crystal	space group	theory	result
Ag3 Ca4 Mg1	No. 123	DFT (PBEsol)	density of electronic states g(E) within roughly 0.4 eV on either side of the Fermi level 0.728 states/eV per atom
Hg1 S2 Zn1	No. 26	DSH	calculated largest eigenvalue gap in the neighborhood of the Fermi level 2.021 eV; calculated energy separation between the highest filled and lowest empty states 2.021 eV